Computed values

monoclinic ZrO2 in P21/c, N on O's site next to Sr on Zr's site, charge +2, spin 1/2, on the O site with 3 Zr at a mean 2.09 Å, about C1 symmetry, nucleus: O with 4 Zr at 2.13 to 2.28 Å, 2.55 Å from the atom with the most spin
functional: DD-PBE0 on HSE06 geometries
¹⁷O A_iso: -9.21 MHz
anisotropic ¹⁷O hyperfine coupling constant b (A∥ = a + 2b): -3.30 MHz
¹⁷O quadrupole coupling constant: -1.06 MHz
net spin within the atom's Voronoi cell: 0.019 electrons

sapphire (Al₂O₃), pair made of a calcium-on-aluminum substitution and a carbon-on-aluminum substitution, charge -1, spin 1/2, about C1 symmetry, nucleus: O with 1 C at 1.34 Å, 2 Al at 1.89 to 2.10 Å and 1 Ca at 2.11 Å, 1.34 Å from the atom with the most spin
functional: PBEsol on HSE06 geometries
¹⁷O A_iso: -38.3 MHz
anisotropic ¹⁷O hyperfine coupling constant b (A∥ = a + 2b): -13.7 MHz
¹⁷O quadrupole coupling constant: -8.29 MHz
net spin within the atom's Voronoi cell: 0.077 electrons

monoclinic HfO₂, iridium-on-hafnium substitution, charge 0, spin 1/2, about C1 symmetry, nucleus: O with 3 Hf at 2.08 to 2.13 Å, 2.67 Å from the atom with the most spin
functional: r2SCAN on HSE06 geometries
remark: in a test radical the isotropic part was over 25% off the all-electron value
¹⁷O A_iso: -29.6 MHz
anisotropic ¹⁷O hyperfine coupling constant b (A∥ = a + 2b): -11.5 MHz